Computed values

Q: What does ωB97M(2)//PBE0-D3(BJ) give for the gas-phase reaction YCp2(nPr) → YCp2 + nPr (remark: not checked against measurements)?
A: The bond dissociation energy at 298 K (as an enthalpy) is 281.2 kJ/mol.